First-principles data

Formula	Space group	Method	Result
CsBF4	Pnma	DFT-PBEsol	mean energy of the filled cesium p states -3.50 eV; width of the gap just above the cesium p band 1.25 eV
LaMn$_{2}$Au$_{4}$	I4/mmm	DFT-r2SCAN	maximum local magnetic moment 4.20 μB; magnetic polarization J 0.00 T; abs(P(E$_{F}$)) 0.0 %; magnetic energy difference ΔE = E$_{other}$ − E$_{FM}$ (lowest-energy other order) -159 meV per magnetic atom